| Compound | Symmetry | System | Method | Remark | Result |
|---|---|---|---|---|---|
| Si | Fd3̄m | ordered alloy with B on 1 of 32 Si sites, neutral Si31B cell of symmetry I-43m, in tension along [111], other stresses relaxed | RPBE | past the peak, where the crystal may have given way | tensile stress (true) at 17.2% extension 16.7 GPa |
| homogeneous gas reaction in which NbF₅ and SiH₂Cl₂ swap ligands to yield NbClF₄ and SiH₂ClF | - | - | ωB97X-D3(BJ) | - | entropy of activation at 298 K and 1 bar (singlet pathway, from separated reactants) -166.4 J/(mol K); zero-point vibrational energy contribution to the enthalpy of activation from separated reactants along the singlet path 3.6 kJ mol⁻¹ |
| MnP-type NiSi(010) with 4.4 O atoms per nm², deposited at random and annealed | - | mean of 2 samples, 114 Å² surface cell | LAK + Boltzmann transport | the same calculation in r2SCAN missed its lab check on pure metals | fraction of drift momentum lost in surface scattering, 1 - p (0 if specular) 0.870; surface-scattering contribution to the resistivity–thickness product per surface, thick-film limit, averaged over current directions 18.92 μΩ cm nm; excess resistivity × film thickness per surface, thick-film limit, for current flow along [100] 15.36 μΩ cm nm; excess resistivity × film thickness per surface, thick-film limit, for current flow along [001] 22.48 μΩ cm nm |
| bare a-InGaZnO₄ | - | B atom (in BCl2; bonded to 2 Cl, and to O of the surface) of reacted BCl3 (split into BCl2 (on O and Zn) and Cl (on Ga)), coverage 0.86 per nm² | PBEsol ΔSCF on r²SCAN+rVV10 geometries | not checked against measurements; one small patch, and a learned potential made the glass; other products may be lower | B 1s CLS relative to B coordinated to 3 Cl in an isolated BCl₃ molecule -1.17 eV |
| amorphous Al2O3 with 7.2 OH per nm² | - | reaction Mo(CO)6 → Mo(CO)5* + CO at a full inhibitor layer of 2,2,6,6-tetramethyl-3,5-heptanedione (enol) (bound by Hthd + OH* → C11H19O2* + H2O; 1.8 per nm²), less one molecule per cell,, 1.11 nm² cell, gas at 10 Pa | transition-state theory on HSE06-D3(BJ)//r²SCAN+rVV10 | not checked against measurements; one patch of a glass that a learned potential made; the slab has a lower form; with estimated vibrations | common logarithm of the net per-site reaction rate in s⁻¹ at 150 °C, competition from other reactions ignored -6.9; common logarithm of the net per-site reaction rate in s⁻¹ at 250 °C, competition from other reactions ignored -5.7; common logarithm of the net per-site reaction rate in s⁻¹ at 350 °C, competition from other reactions ignored -4.9 |
| trigonal Te | - | C_Te defect | HSE06 | an unsure finite-size correction; a charge may not be stable; this method missed its lab check on levels | ZPL (e⁻ capture at q = -1) 0.37 eV; Franck–Condon shift for electron capture at charge -1 0.20 eV; mean phonon energy of the q → q − 1 electron-capture transition with q = -1 29 meV; classical barrier for nonradiative electron capture in the -1 charge state 0.04 eV |
| TiN | Fm3̄m | free-standing 0.57 nm diameter [110] nanowire, 8 atoms per repeat, as Ti4N4 | PBEsol on rescaled r²SCAN geometries | this method missed its lab check on elements' work functions; counted from a Fermi level inside its gap | electron work function 3.74 eV |
| freestanding HfO₂ membrane with (010) faces and 3 cation layers, derived from the polar oIII polymorph (Pca2_1) | - | polar axis c, bare | PBEsol on r²SCAN+rVV10 geometries | not checked against measurements | E_rel of the parent crystal (reference: bulk monoclinic P21/c) 60.0 meV per cation |
| the reaction Ru(dmbd)(CO)3* → Ru(dmbd)(CO)2* + CO* on Ru(0001) precovered with 7.5 NH per nm² | - | 1.59 nm² cell, dmbd: 2,3-dimethylbutadiene | rev-vdW-DF2 | - | length of the breaking Ru-C bond in the transition state 2.75 Å; imaginary frequency of the transition state (magnitude, rigid slab) 54 cm^-1; q_Bader(ads) at the TS -1.49 e; zero-point energy correction to the forward activation energy -0.04 eV |
| bcc Mo(100) with one adsorbed F atom per cell | - | 159 Å² surface cell | r²SCAN | not checked against measurements; the bare face reconstructs in this cell | k∥-conserving fraction of electron reflection 0.78; share of reflected electrons that change band 0.39 |
| perovskite-type SrTiO₃/LaAlO₃ superlattice with (001) interfaces | - | 2 and 2 cation planes in turn, stress-free, space group P4bm, pseudocubic axes a ≤ b | PBEsol | not checked against measurements; its symmetry isn't settled; omits the quantum motion that keeps real SrTiO3 non-polar | mean Ti polar displacement ⟨ua⟩ 0.000 Å; average b-axis polar displacement of titanium atoms 0.000 Å; average polar shift of Ti in the c direction 0.084 Å; P_ion (formal charges) 4.5 μC/cm2 |
| bare W(110) | - | reaction HfCp2Me2 → Hf(C5H5)2Me* + Me* (HfCp2Me2 = bis(cyclopentadienyl)dimethylhafnium) at a full inhibitor layer of trimethoxy(propyl)silane (bound by Si(nPr)(OMe)3 → SiC5H13O2* + CH2O* + ½ H2; 2.0 per nm²), less one molecule per cell,, 1.48 nm² cell, gas at 10 Pa | transition-state theory on rev-vdW-DF2//r²SCAN+rVV10 | not checked against measurements; from a constrained structure, not a true saddle; the reference layer relaxed to a lower form; the true top may be higher; with estimated vibrations | Arrhenius activation energy of the reaction from the adsorbed state at 250 °C 1.46 eV; log10 of the rate constant from the adsorbed state in s⁻¹ at 250 °C -0.9; decadic logarithm of the reverse reaction rate constant, k in s⁻¹, at 250 °C 6.5; log10 of the gross forward rate per site in s⁻¹ at 250 °C, not corrected for the reverse reaction -1.3 |
| CH₃NH₂(ads) on Al₃Ta(110) with Al termination | - | - | optB88-vdW//rev-vdW-DF2 | the same calculation in rev-vdW-DF2 missed its lab check on binding energies | ΔG of adsorption at 200 °C and a pressure of 10 Pa, harmonic adsorbate model 0.14 eV; ΔG of adsorption at 300 °C and a pressure of 10 Pa, harmonic adsorbate model 0.38 eV; ΔG of adsorption at 400 °C and a pressure of 10 Pa, harmonic adsorbate model 0.62 eV |
| second intermediate in the aqueous cleavage of the Al-N bond of Al(OH)2(H2O)-NHAl(OH)2(H2O) (a cluster model of AlN) by HF2⁻ with NH4⁺ | - | 3 further explicit waters, etchant at 1 mol/L, its parts already together, a path on which the metal first binds the new group; at this point: with the bond whole and a new group other than water on the metal | ωB97M-V/SMD//B3LYP-D4 | - | WBI of the Al–N bond to the leaving group 0.38; central Al atomic charge (IAO) 1.46 e; IAO atomic charge on the departing N atom -1.04 e |
| wurtzite ZnO | P6₃mc | Oᵢ defect, in its lowest form at each charge | HSE06 | not checked against measurements | ΔEf (q = 0) at a hydrostatic volume change ΔV/V0 = -1.5% 154 meV; ΔEf (q = 0) at a hydrostatic volume change ΔV/V0 = +1.5% -149 meV; formation energy at -2% (001) biaxial strain relative to the unstrained crystal, q = 0 245 meV; formation energy at +2% (001) biaxial strain relative to the unstrained crystal, q = 0 -253 meV; E_form(ε = -1%) − E_form(ε = 0), uniaxial σ ∥ [100], q = 0, lowest-energy orientation 13 meV; E_form(ε = +1%) − E_form(ε = 0), uniaxial σ ∥ [100], q = 0, lowest-energy orientation -47 meV |
| α-quartz SiO₂(0001) with a geminal silanol surface concentration of 9.7 × 10¹⁴ cm⁻² | - | O atom (bonded to Mo) of intact adsorbed MoOCl4, coverage 0.70 per nm² | r²SCAN+rVV10 | - | d(O–Mo) 1.65 Å; height h above the top non-H atom of the adsorbate-free slab 4.3 Å |
| bare Cu(111) | - | reaction ethanedithiol → C2H5S2* + H* (by S-H scission; ethanedithiol = 1,2-ethanedithiol), 0.88 nm² cell, gas at 10 Pa | transition-state theory on rev-vdW-DF2//r²SCAN+rVV10 | this method missed its lab check on sticking probabilities | Arrhenius activation energy of the reaction from the adsorbed state at 250 °C 0.24 eV; log10 of the rate constant from the adsorbed state in s⁻¹ at 250 °C 10.5; decadic logarithm of the reverse reaction rate constant, k in s⁻¹, at 250 °C 3.8; log10 of the reactive sticking coefficient at 250 °C 0.0 |
| amorphous In-Ga-Zn oxide (In:Ga:Zn = 3:1:2) | - | H atom (neighbours In at 1.96 Å (which has 5 O), In at 2.00 Å (5 O); nearest O at 2.73 and 2.89 Å) at an O vacancy holding one H (charge -1; as H on metal; the missing O was bonded to 3 In; nearest metals In at 1.5 Å, In at 2.2 Å, Ga at 2.5 Å, In at 2.7 Å and In at 3.5 Å) | HSE06 on r²SCAN geometries | such values missed their lab check, which had only other elements; a learned potential made the glass; it may ionize in a larger cell; metals trap two of the electrons, and in HSE06 such forms are almost never as stable as charge +1; includes a lasting rearrangement of the glass | ²H quadrupole coupling constant C_Q 0.054 MHz; EFG asymmetry parameter η 0.12 |
| ferroelectric LiNbO3 | R3c | interstitial Cu | HSE06 | a lower state may be missing; less sure for a partly filled d or f shell; the carriers may be the host's own; a charge may not be stable; the host's gap is unsure; the guest may have taken a host atom's site; this method missed its lab check | (4+/3+) charge transition level above the VBM 0.58 eV; (4+/3+) charge transition level below the CBM 4.65 eV |
| β-Ga₂O₃ | - | Fe_Ga defect, charge 0, spin 5/2, on the Ga site with 6 O at a mean 2.00 Å, about Cs symmetry, nucleus: O with 2 Ga at 1.83 Å and 1 Fe at 1.96 Å, 1.96 Å from the atom with the most spin | HSE06 | - | p-orbital spin population in the atom's PAW sphere 0.082 electrons |
| V_O defect in amorphous In-Ga-Zn oxide, In/Ga/Zn = 1/1/2 | - | 162-atom sample no. 3 | DD-PBE0 + transition-state theory with r²SCAN prefactors | a learned potential made the glass; not checked against measurements | defect diffusivity at 100 °C in charge state +2, as log10(D in cm²/s) -21.3; defect diffusivity at 200 °C in charge state +2, as log10(D in cm²/s) -16.7; defect diffusivity at 300 °C in charge state +2, as log10(D in cm²/s) -13.7; defect diffusivity at 400 °C in charge state +2, as log10(D in cm²/s) -11.7 |
| pseudomorphic Al₀.₂₅Ga₀.₇₅N/GaN(0001) | - | mean line of the regular N atoms inside the GaN in a stack | PBEsol on HSE06 geometries | one small model of the interface; the alloy is an ordered stand-in | site-to-site standard deviation of the initial-state N 1s binding energy shift 0.02 eV |
| formation of Pt(SiH₂Cl)Cl(CO)₂ from PtCl₂(CO)₂ and SiH₂ via gas-phase insertion | - | - | ωB97X-D3(BJ) | - | ΔrS(298 K, 1 bar) -150.4 J/(mol K); zero-point energy correction to the reaction enthalpy 15.8 kJ mol⁻¹ |
| free film of layered hexagonal (P63/mmc) AlN | - | bare, from bulk and surface energies alone | r²SCAN+rVV10 | this method missed its lab check; rough under about 2 nm | thickness below which it is more stable than the wurtzite (P63mc) phase (at that phase's density) 1.8 nm |
| HF* + O* -> OH* + F* step on the Co(0001) slab | - | - | harmonic transition-state theory on r²SCAN+rVV10//rev-vdW-DF2 | the same calculation in rev-vdW-DF2 missed its lab check on barriers; a lower minimum lies just before the saddle | log10(kf/s⁻¹) at 200 °C, per site at unit coverages 13.0; log10(kf/s⁻¹) at 300 °C, per site at unit coverages 13.1; log10(kf/s⁻¹) at 400 °C, per site at unit coverages 13.1 |
| formation of the SrF⁺/F⁻ ion pair in electron collisions with free SrF₂ molecules | - | - | r²SCAN-D4//ωB97X-D3(BJ) | not checked against measurements | minimum energy thermochemically required for the reaction at 0 K 7.91 eV |
| bulk InAs (F-43m) in which 3.7% of the arsenic sites are occupied by carbon (impurity density 6.6×10²⁰ cm⁻³) | - | periodic array of neutral dopants, at the undoped r2SCAN+rVV10 lattice, no spin-orbit coupling | TASK on r²SCAN geometries | the same calculation in HSE06 missed its lab check | increase in the optical gap ΔEg,opt 0.242 eV; hole optical mass 0.479 m_0; bare plasma frequency ωp 1.38 eV |
| gas-phase dissociation MoO2Cl2(NMe3) → MoOCl2(NMe3) + O | - | - | PBE0-D3(BJ)//ωB97X-D3(BJ) | not checked against measurements; a ground state's spin is unsure | ΔE_diss(0 K) 5.36 eV |
| (0001) face of beta-Si₃N₄ bearing 6.0 chlorine atoms and 6.0 NH groups per square nanometer | - | etch step (*N)2(*NH)SiCl + HF(g) + HF(g) → (*N)2(*NH)SiF + HCl(g) + HF(g) (HF replacing Cl, with a second HF as the proton's relay), 1.50 nm² cell | rev-vdW-DF2//r²SCAN+rVV10 | r2SCAN+rVV10 missed its lab check on barriers | ΔE‡ relative to the adsorbed reactants 1.50 eV; ETS (relative to separated reactants) 0.98 eV; activation energy of the reverse reaction starting from the adsorbed products 1.97 eV |
| (101̄0) 180° domain boundary of R3c LiTaO₃ | - | the X wall, at +2% biaxial strain across the polar axis | PBEsol | - | domain wall width (2ξ, tanh profile) 2.5 Å |
| gas-phase dissociative ionization e⁻ + TiCpMe2 → TiCpMe + CH3⁺ + 2 e⁻ | - | - | ωB97M-V//ωB97X-D3(BJ) | not checked against measurements | minimum energy thermochemically required for the reaction at 0 K 12.22 eV |
| β-Ga₂O₃ (C2/m) with substitutional Nb_Ga at a concentration of 1.6×10²¹ cm⁻³ (4.17% of Ga sites) | - | periodic array of neutral dopants, site beside 6 O, at the undoped r2SCAN lattice, site symmetry m, no spin-orbit coupling | r²SCAN | not checked against measurements; dopant states pin the Fermi level, so the carrier count is an estimate | mean energy of the lowest majority-spin Nb d level in the conduction band (above the valence band edge) 3.23 eV; bottom of the lowest majority-spin Nb d level in the conduction band (above the valence band edge) 3.17 eV; top of the lowest majority-spin Nb d level in the conduction band (above the valence band edge) 3.27 eV; occupation of the lowest majority-spin Nb d state in the CB 100 %; share on Nb of the lowest majority-spin Nb d level in the conduction band 80 % |